When Ir-on-Ir(211) thermal ALD with the Ir(C₂H₄)₂(acac) half-cycle followed by the NH₃ half-cycle (doses: 10 Pa for 2 s then 100 Pa for 10 s, with 5 s purges, acac: acetylacetonate) is calculated with a mean-field microkinetic model on r²SCAN+rVV10//rev-vdW-DF2 (worse than guessing on published processes) (remark: this model missed its lab check; every site acts as a step edge in the model; the model has no sink for the precursor's carbon, so any that stays limits growth; self-limited growth), the net Ir gain per ALD cycle at a substrate temperature of 300 °C is 2.1 atoms/nm² and the net Ir gain per ALD cycle at a substrate temperature of 400 °C is 1.5 atoms/nm².